Computed values

formula	symmetry	functional	maximum sphere-projected spin moment [μB]
IrCo2Sc5	I4/mcm	r2SCAN meta-GGA	0.81